compound	case	method	remark	shortest bond from adsorbate F to surface Ta [Å]
HF adsorbed on bare θ-TaN(0001), ending in Ta	coverage 1.12 per nm², reacted: split into F (on Ta) and H (on Ta), 1 F-H bond opened	rev-vdW-DF2	the surface is metastable, as it has a lower form	2.19